Computed values

[DFT-PBEsol] ordered In0.25Al0.75Sb0.5As0.5 (#38): calculated E_g (direct) = 0.291 eV
[HSEsol] AgPdTi2 (#225): calculated electronic band gap = 0.0 eV